At the RPBE level, vacancy-assisted diffusion of substitutional cobalt on ruthenium sites in hcp elemental ruthenium (path: the lowest for long-range travel) (remark: a rival form or path lies close; the same calculation in PBEsol missed its lab check) shows a lowest eigenvalue of the saddle-point elastic dipole tensor relative to the orientation-averaged ground state (positive for lattice expansion) of -0.5 eV, a middle eigenvalue of ΔP = P_saddle − ⟨P_ground state⟩, with ⟨ ⟩ the average over orientations (positive for lattice expansion) of 1.0 eV and a max. principal value of the migration dipole tensor, transition state minus orientational average of the ground state (> 0 for expansion) of 10.3 eV.

According to HSE06, F migration by the interstitial mechanism in BN [F-43m] (path: the lowest for long-range travel, charge +1) (remark: depends on the cell's size; not checked against measurements) has a lowest eigenvalue of the saddle-point elastic dipole tensor relative to the orientation-averaged ground state (positive for lattice expansion) of -14.7 eV, a middle eigenvalue of ΔP = P_saddle − ⟨P_ground state⟩, with ⟨ ⟩ the average over orientations (positive for lattice expansion) of 12.8 eV and a max. principal value of the migration dipole tensor, transition state minus orientational average of the ground state (> 0 for expansion) of 21.3 eV.

According to PBEsol, interstitial titanium (Ti_{i}) diffusion in hafnium(IV) oxide [Pca2_1, #29] (path: the lowest for long-range travel along one line, charge +4) (remark: not checked against measurements) has a lowest eigenvalue of the saddle-point elastic dipole tensor relative to the orientation-averaged ground state (positive for lattice expansion) of -16.0 eV, a middle eigenvalue of ΔP = P_saddle − ⟨P_ground state⟩, with ⟨ ⟩ the average over orientations (positive for lattice expansion) of -5.3 eV and a max. principal value of the migration dipole tensor, transition state minus orientational average of the ground state (> 0 for expansion) of 11.2 eV.

At the PBEsol level, Co migration by the interstitial mechanism in C [Fd-3m] (path: the lowest for long-range travel, charge 0) (remark: a rival form or path lies close; the same calculation in r2SCAN missed its lab check) shows a lowest eigenvalue of the saddle-point elastic dipole tensor relative to the orientation-averaged ground state (positive for lattice expansion) of -25.0 eV, a middle eigenvalue of ΔP = P_saddle − ⟨P_ground state⟩, with ⟨ ⟩ the average over orientations (positive for lattice expansion) of -2.1 eV and a max. principal value of the migration dipole tensor, transition state minus orientational average of the ground state (> 0 for expansion) of 22.3 eV.

At the PBEsol level, interstitial copper (Cu_{i}) diffusion in θ-aluminum(III) oxide (path: the lowest for long-range travel along one line, charge +1) (remark: not checked against measurements) shows a lowest eigenvalue of the saddle-point elastic dipole tensor relative to the orientation-averaged ground state (positive for lattice expansion) of -1.1 eV, a middle eigenvalue of ΔP = P_saddle − ⟨P_ground state⟩, with ⟨ ⟩ the average over orientations (positive for lattice expansion) of -0.7 eV and a max. principal value of the migration dipole tensor, transition state minus orientational average of the ground state (> 0 for expansion) of 0.3 eV.

At the r2SCAN level, interstitial palladium (Pd_{i}) diffusion in diamond-cubic germanium [Fd-3m, #227] (path: the lowest for long-range travel, charge 0) (remark: this method missed its lab check) shows a lowest eigenvalue of the saddle-point elastic dipole tensor relative to the orientation-averaged ground state (positive for lattice expansion) of -2.4 eV, a middle eigenvalue of ΔP = P_saddle − ⟨P_ground state⟩, with ⟨ ⟩ the average over orientations (positive for lattice expansion) of -1.2 eV and a max. principal value of the migration dipole tensor, transition state minus orientational average of the ground state (> 0 for expansion) of -0.4 eV.

According to r2SCAN, interstitial carbon (C_{i}) diffusion in A-type lanthanum sesquioxide (path: the lowest for long-range travel within one plane, charge -2) (remark: a rival form or path lies close; not checked against measurements) has a lowest eigenvalue of the saddle-point elastic dipole tensor relative to the orientation-averaged ground state (positive for lattice expansion) of -6.5 eV, a middle eigenvalue of ΔP = P_saddle − ⟨P_ground state⟩, with ⟨ ⟩ the average over orientations (positive for lattice expansion) of -1.4 eV and a max. principal value of the migration dipole tensor, transition state minus orientational average of the ground state (> 0 for expansion) of 9.8 eV.

According to HSE06, interstitial phosphorus (P_{i}) diffusion in zircon (ZrSiO4) (path: the lowest for long-range travel along one line, charge -1) (remark: a rival form or path lies close; not checked against measurements) has a lowest eigenvalue of the saddle-point elastic dipole tensor relative to the orientation-averaged ground state (positive for lattice expansion) of -10.4 eV, a middle eigenvalue of ΔP = P_saddle − ⟨P_ground state⟩, with ⟨ ⟩ the average over orientations (positive for lattice expansion) of -3.2 eV and a max. principal value of the migration dipole tensor, transition state minus orientational average of the ground state (> 0 for expansion) of 9.8 eV.

According to PBEsol, vacancy-assisted diffusion of substitutional nickel on copper sites in fcc copper (path: the lowest for long-range travel) (remark: a rival form or path lies close; this method missed its lab check) has a lowest eigenvalue of the saddle-point elastic dipole tensor relative to the orientation-averaged ground state (positive for lattice expansion) of -0.8 eV, a middle eigenvalue of ΔP = P_saddle − ⟨P_ground state⟩, with ⟨ ⟩ the average over orientations (positive for lattice expansion) of -0.4 eV and a max. principal value of the migration dipole tensor, transition state minus orientational average of the ground state (> 0 for expansion) of 6.1 eV.

At the PBEsol level, interstitial phosphorus (P_{i}) diffusion in quartz (silicon(IV) oxide) [P3_221, #154] (path: the lowest for long-range travel along one line, charge -1) (remark: a rival form or path lies close; not checked against measurements) shows a lowest eigenvalue of the saddle-point elastic dipole tensor relative to the orientation-averaged ground state (positive for lattice expansion) of -8.6 eV, a middle eigenvalue of ΔP = P_saddle − ⟨P_ground state⟩, with ⟨ ⟩ the average over orientations (positive for lattice expansion) of -5.1 eV and a max. principal value of the migration dipole tensor, transition state minus orientational average of the ground state (> 0 for expansion) of 2.1 eV.

At the r2SCAN level, Ni migration by the interstitial mechanism in β-Ga2O3 [C2/m] (path: the lowest for long-range travel along one line, charge +2) (remark: a rival form or path lies close; the supercell may bias an open shell's anisotropy; not checked against measurements) shows a lowest eigenvalue of the saddle-point elastic dipole tensor relative to the orientation-averaged ground state (positive for lattice expansion) of -15.0 eV, a middle eigenvalue of ΔP = P_saddle − ⟨P_ground state⟩, with ⟨ ⟩ the average over orientations (positive for lattice expansion) of -6.1 eV and a max. principal value of the migration dipole tensor, transition state minus orientational average of the ground state (> 0 for expansion) of 5.0 eV.

At the r2SCAN level, Al migration by the interstitial mechanism in zinc-blende GaP [F-43m] (path: the lowest for long-range travel, charge +1) (remark: a rival form or path lies close; not checked against measurements) shows a lowest eigenvalue of the saddle-point elastic dipole tensor relative to the orientation-averaged ground state (positive for lattice expansion) of -2.3 eV, a middle eigenvalue of ΔP = P_saddle − ⟨P_ground state⟩, with ⟨ ⟩ the average over orientations (positive for lattice expansion) of -2.3 eV and a max. principal value of the migration dipole tensor, transition state minus orientational average of the ground state (> 0 for expansion) of 9.1 eV.

At the HSE06 level, C migration by the vacancy mechanism in cubic Sc2O3 [Ia-3] (path: the lowest for long-range travel, on O's site, paired with a vacancy of O, charge 0) (remark: a rival form or path lies close; not checked against measurements) shows a lowest eigenvalue of the saddle-point elastic dipole tensor relative to the orientation-averaged ground state (positive for lattice expansion) of 7.5 eV, a middle eigenvalue of ΔP = P_saddle − ⟨P_ground state⟩, with ⟨ ⟩ the average over orientations (positive for lattice expansion) of 13.0 eV and a max. principal value of the migration dipole tensor, transition state minus orientational average of the ground state (> 0 for expansion) of 20.8 eV.

At the RPBE level, Ta migration by the vacancy mechanism in hcp Co [P63/mmc] (path: the lowest for long-range travel, on Co's site, paired with a vacancy of Co) (remark: a rival form or path lies close; this method missed its lab check) shows a lowest eigenvalue of the saddle-point elastic dipole tensor relative to the orientation-averaged ground state (positive for lattice expansion) of -1.5 eV, a middle eigenvalue of ΔP = P_saddle − ⟨P_ground state⟩, with ⟨ ⟩ the average over orientations (positive for lattice expansion) of 4.4 eV and a max. principal value of the migration dipole tensor, transition state minus orientational average of the ground state (> 0 for expansion) of 7.0 eV.

At the HSE06 level, interstitial zirconium (Zr_{i}) diffusion in 4H-carborundum [P6_3mc, #186] (path: the lowest for long-range travel within one plane, charge 0) (remark: a change of spin could lower the barrier; the supercell may bias an open shell's anisotropy; not checked against measurements) shows a lowest eigenvalue of the saddle-point elastic dipole tensor relative to the orientation-averaged ground state (positive for lattice expansion) of -10.1 eV, a middle eigenvalue of ΔP = P_saddle − ⟨P_ground state⟩, with ⟨ ⟩ the average over orientations (positive for lattice expansion) of 1.4 eV and a max. principal value of the migration dipole tensor, transition state minus orientational average of the ground state (> 0 for expansion) of 10.7 eV.

At the RPBE level, vacancy-assisted diffusion of substitutional silver on tungsten sites in body-centered cubic wolfram (path: the lowest for long-range travel) (remark: the same calculation in PBEsol missed its lab check) shows a lowest eigenvalue of the saddle-point elastic dipole tensor relative to the orientation-averaged ground state (positive for lattice expansion) of -2.9 eV, a middle eigenvalue of ΔP = P_saddle − ⟨P_ground state⟩, with ⟨ ⟩ the average over orientations (positive for lattice expansion) of 2.7 eV and a max. principal value of the migration dipole tensor, transition state minus orientational average of the ground state (> 0 for expansion) of 5.8 eV.

According to RPBE, vacancy-assisted diffusion of substitutional palladium on aluminum sites in alpha-aluminium (path: the lowest for long-range travel) (remark: a rival form or path lies close; the same calculation in PBEsol missed its lab check) has a lowest eigenvalue of the saddle-point elastic dipole tensor relative to the orientation-averaged ground state (positive for lattice expansion) of -0.1 eV, a middle eigenvalue of ΔP = P_saddle − ⟨P_ground state⟩, with ⟨ ⟩ the average over orientations (positive for lattice expansion) of 2.9 eV and a max. principal value of the migration dipole tensor, transition state minus orientational average of the ground state (> 0 for expansion) of 4.9 eV.

According to PBEsol, vacancy-assisted diffusion of substitutional platinum on titanium sites in rock salt titanium(III) nitride [Fm-3m, #225] (path: the lowest for long-range travel) (remark: not checked against measurements) has a lowest eigenvalue of the saddle-point elastic dipole tensor relative to the orientation-averaged ground state (positive for lattice expansion) of 2.7 eV, a middle eigenvalue of ΔP = P_saddle − ⟨P_ground state⟩, with ⟨ ⟩ the average over orientations (positive for lattice expansion) of 3.5 eV and a max. principal value of the migration dipole tensor, transition state minus orientational average of the ground state (> 0 for expansion) of 27.5 eV.

At the HSE06 level, vacancy-assisted diffusion of substitutional chlorine on oxygen sites in magnesium monoxide [Fm-3m, #225] (path: the lowest for long-range travel, charge +3) (remark: a rival form or path lies close; an unconfirmed saddle; not checked against measurements) shows a lowest eigenvalue of the saddle-point elastic dipole tensor relative to the orientation-averaged ground state (positive for lattice expansion) of -4.1 eV, a middle eigenvalue of ΔP = P_saddle − ⟨P_ground state⟩, with ⟨ ⟩ the average over orientations (positive for lattice expansion) of 2.1 eV and a max. principal value of the migration dipole tensor, transition state minus orientational average of the ground state (> 0 for expansion) of 17.1 eV.

At the PBEsol level, vacancy-assisted diffusion of substitutional tin on aluminum sites in wurtzite aluminium nitride (path: the lowest for long-range travel within one plane, charge -2) (remark: a rival form or path lies close; not checked against measurements) shows a lowest eigenvalue of the saddle-point elastic dipole tensor relative to the orientation-averaged ground state (positive for lattice expansion) of -10.9 eV, a middle eigenvalue of ΔP = P_saddle − ⟨P_ground state⟩, with ⟨ ⟩ the average over orientations (positive for lattice expansion) of 1.5 eV and a max. principal value of the migration dipole tensor, transition state minus orientational average of the ground state (> 0 for expansion) of 8.1 eV.

According to PBEsol, In migration by the interstitial mechanism in rutile SnO2 [P42/mnm] (path: the lowest for long-range travel along one line, charge +3) (remark: a rival form or path lies close; not checked against measurements) has a lowest eigenvalue of the saddle-point elastic dipole tensor relative to the orientation-averaged ground state (positive for lattice expansion) of -0.8 eV, a middle eigenvalue of ΔP = P_saddle − ⟨P_ground state⟩, with ⟨ ⟩ the average over orientations (positive for lattice expansion) of 0.5 eV and a max. principal value of the migration dipole tensor, transition state minus orientational average of the ground state (> 0 for expansion) of 0.5 eV.

At the DD-r2SCAN level, interstitial arsenic (As_{i}) diffusion in elemental silicon-I (path: the lowest for long-range travel, charge -1) (remark: the same calculation in r2SCAN missed its lab check) shows a lowest eigenvalue of the saddle-point elastic dipole tensor relative to the orientation-averaged ground state (positive for lattice expansion) of -7.0 eV, a middle eigenvalue of ΔP = P_saddle − ⟨P_ground state⟩, with ⟨ ⟩ the average over orientations (positive for lattice expansion) of -3.6 eV and a max. principal value of the migration dipole tensor, transition state minus orientational average of the ground state (> 0 for expansion) of 13.0 eV.

According to PBEsol, vacancy-assisted diffusion of substitutional chromium on molybdenum sites in body-centered cubic molybdenum (path: the lowest for long-range travel) (remark: a rival form or path lies close; this method missed its lab check) has a lowest eigenvalue of the saddle-point elastic dipole tensor relative to the orientation-averaged ground state (positive for lattice expansion) of -4.6 eV, a middle eigenvalue of ΔP = P_saddle − ⟨P_ground state⟩, with ⟨ ⟩ the average over orientations (positive for lattice expansion) of 2.2 eV and a max. principal value of the migration dipole tensor, transition state minus orientational average of the ground state (> 0 for expansion) of 2.6 eV.

According to r2SCAN, Si migration by the vacancy mechanism in theta-TaN [P-6m2] (path: the lowest for long-range travel within one plane, on Ta's site, paired with a vacancy of Ta) (remark: not checked against measurements) has a lowest eigenvalue of the saddle-point elastic dipole tensor relative to the orientation-averaged ground state (positive for lattice expansion) of 4.4 eV, a middle eigenvalue of ΔP = P_saddle − ⟨P_ground state⟩, with ⟨ ⟩ the average over orientations (positive for lattice expansion) of 6.0 eV and a max. principal value of the migration dipole tensor, transition state minus orientational average of the ground state (> 0 for expansion) of 15.3 eV.

According to PBEsol, interstitial helium (He_{i}) diffusion in hafnium zirconate [Pc, #7] (an ordered alloy, path: the lowest for long-range travel within one plane, charge 0) (remark: a rival form or path lies close; not checked against measurements) has a lowest eigenvalue of the saddle-point elastic dipole tensor relative to the orientation-averaged ground state (positive for lattice expansion) of -9.7 eV, a middle eigenvalue of ΔP = P_saddle − ⟨P_ground state⟩, with ⟨ ⟩ the average over orientations (positive for lattice expansion) of -1.9 eV and a max. principal value of the migration dipole tensor, transition state minus orientational average of the ground state (> 0 for expansion) of 2.4 eV.

According to HSE06, interstitial aluminum (Al_{i}) diffusion in wurtzite gallium mononitride [P6_3mc, #186] (path: the lowest for long-range travel within one plane, charge +3) (remark: not checked against measurements) has a lowest eigenvalue of the saddle-point elastic dipole tensor relative to the orientation-averaged ground state (positive for lattice expansion) of 2.8 eV, a middle eigenvalue of ΔP = P_saddle − ⟨P_ground state⟩, with ⟨ ⟩ the average over orientations (positive for lattice expansion) of 6.7 eV and a max. principal value of the migration dipole tensor, transition state minus orientational average of the ground state (> 0 for expansion) of 15.5 eV.

At the HSE06 level, interstitial gold (Au_{i}) diffusion in bixbyite diindium trioxide [Ia-3, #206] (path: the lowest for long-range travel, charge +3) (remark: not checked against measurements) shows a lowest eigenvalue of the saddle-point elastic dipole tensor relative to the orientation-averaged ground state (positive for lattice expansion) of -6.1 eV, a middle eigenvalue of ΔP = P_saddle − ⟨P_ground state⟩, with ⟨ ⟩ the average over orientations (positive for lattice expansion) of 3.8 eV and a max. principal value of the migration dipole tensor, transition state minus orientational average of the ground state (> 0 for expansion) of 5.9 eV.

According to r2SCAN, interstitial nickel (Ni_{i}) diffusion in zinc blende SiGe [F-43m, #216] (an ordered alloy, path: the lowest for long-range travel, charge 0) (remark: not checked against measurements) has a lowest eigenvalue of the saddle-point elastic dipole tensor relative to the orientation-averaged ground state (positive for lattice expansion) of -3.5 eV, a middle eigenvalue of ΔP = P_saddle − ⟨P_ground state⟩, with ⟨ ⟩ the average over orientations (positive for lattice expansion) of -3.0 eV and a max. principal value of the migration dipole tensor, transition state minus orientational average of the ground state (> 0 for expansion) of 1.2 eV.

At the PBEsol level, vacancy-assisted diffusion of substitutional cobalt on nickel sites in MnP-type nickel monosilicide [Pnma, #62] (path: the lowest for long-range travel along one line) (remark: a rival form or path lies close; not checked against measurements) shows a lowest eigenvalue of the saddle-point elastic dipole tensor relative to the orientation-averaged ground state (positive for lattice expansion) of -4.0 eV, a middle eigenvalue of ΔP = P_saddle − ⟨P_ground state⟩, with ⟨ ⟩ the average over orientations (positive for lattice expansion) of 0.0 eV and a max. principal value of the migration dipole tensor, transition state minus orientational average of the ground state (> 0 for expansion) of 10.7 eV.

At the PBEsol level, interstitial germanium (Ge_{i}) diffusion in sinoite (disilicon dinitride oxide) (path: the lowest for long-range travel along one line, charge +2) (remark: not checked against measurements) shows a lowest eigenvalue of the saddle-point elastic dipole tensor relative to the orientation-averaged ground state (positive for lattice expansion) of -1.1 eV, a middle eigenvalue of ΔP = P_saddle − ⟨P_ground state⟩, with ⟨ ⟩ the average over orientations (positive for lattice expansion) of -1.0 eV and a max. principal value of the migration dipole tensor, transition state minus orientational average of the ground state (> 0 for expansion) of 9.0 eV.

At the PBEsol level, vacancy-assisted diffusion of substitutional zirconium on cobalt sites in CaF2-type cobalt disilicide (path: the lowest for long-range travel) (remark: a rival form or path lies close; not checked against measurements) shows a lowest eigenvalue of the saddle-point elastic dipole tensor relative to the orientation-averaged ground state (positive for lattice expansion) of -5.1 eV, a middle eigenvalue of ΔP = P_saddle − ⟨P_ground state⟩, with ⟨ ⟩ the average over orientations (positive for lattice expansion) of 4.1 eV and a max. principal value of the migration dipole tensor, transition state minus orientational average of the ground state (> 0 for expansion) of 7.4 eV.

At the r2SCAN level, interstitial platinum (Pt_{i}) diffusion in beta-trisilicon tetranitride (path: the lowest for long-range travel along one line, charge 0) (remark: not checked against measurements) shows a lowest eigenvalue of the saddle-point elastic dipole tensor relative to the orientation-averaged ground state (positive for lattice expansion) of -7.8 eV, a middle eigenvalue of ΔP = P_saddle − ⟨P_ground state⟩, with ⟨ ⟩ the average over orientations (positive for lattice expansion) of -0.7 eV and a max. principal value of the migration dipole tensor, transition state minus orientational average of the ground state (> 0 for expansion) of 7.3 eV.